We ran DFT-HSE06 on CaBa$_{2}$B$_{2}$Te$_{2}$Se$_{4}$ [P$\bar{1}$] and found that its calculated band gap is 2.1 eV.

When Zr$_{3}$Zn [Pmm2] is calculated with DFT-HSE06, the calculated band gap is 0.0 eV.

When NiRu$_{5}$ [P$\bar{6}$m2] is calculated with DFT (LDA), the calculated band gap is 0.0 eV.

When MgBa$_{3}$Te$_{4}$ [Pm$\bar{3}$m] is calculated with DFT-HSE06, the calculated band gap is 0.4 eV.